Calculated properties

crystal	space group	system	method	result
Tl₃FeF₆	#225	-	r²SCAN+U	calculated band gap 2.63 eV
Mn2SeS	P-6m2	-	r²SCAN+rVV10	density 5.07 g/cm³; energy above competing phases 13 meV/atom; cohesive energy 4.18 eV/atom
YCo₄B₄	#86	-	r²SCAN	shear modulus 124 GPa; Young's modulus 316 GPa
KCrBr₃	#9	-	r²SCAN+rVV10	net magnetic moment 0.00 μB per atom
PaMnSi2	Cmcm	-	r²SCAN	largest atomic moment 2.86 μB; magnetisation 0.00 T; size of the spin polarisation at Fermi level 0.0 %; lead of parallel spins over the best other order -30 meV per magnetic atom
Zr2Fe3Si	R-3m	double counting: fixed, kelvin: 600	PBEsol+DMFT at 600 K with a fixed double counting	magnetic ions' share of the states at the poorer edge of the gap by DMFT, taken as 0 if there is no gap or a wide band sets it 0.0 %
MgRuGe	#62	spin-unpolarized	r²SCAN	calculated band gap 0.00 eV
CsAuO₂	#63	-	r²SCAN	volume 24.7 Å³ per atom